First-principles data

PET-OMAD-S (machine-learned potential) predicts that W2MoGe6 in C222 has a bulk modulus of 182 GPa.
SevenNet-l3i5 (machine-learned potential) gives In12Cr in Im-3 (remark: not the ground state) a bulk modulus of 40 GPa.
r2SCAN predicts that Cs2GeCl5Br in I4mm has a bulk modulus of 12 GPa.
MACE-MPA-0 (machine-learned potential) predicts that Co2PdGe2 in P4/mbm has a bulk modulus of 155 GPa.